Calculated properties

| compound | symmetry | case | functional | remark | substitution energy [eV] |
|---|---|---|---|---|---|
| MnSe | No. 166 | antimony-on-manganese substitution (Sb_Mn), substituted fraction x = 1/14 | SevenNet-0 (machine-learned potential) | - | 0.7 |
| rock-salt TaC | Fm-3m | N substituting for C, 1 in 16 | DFT-PBE | doubtful: it includes the strain energy of another functional's geometry | -0.8 |
| PtPdSi2 | No. 26 | gallium-on-platinum substitution (Ga_Pt), substituted fraction x = 1/8 | DFT-PBEsol | - | 2.7 |
| Sb2Se2Te | No. 166 | bismuth-on-tellurium substitution (Bi_Te), substituted fraction x = 1/7 | revPBE+D3(BJ) | doubtful: it includes the strain energy of another functional's geometry | 1.0 |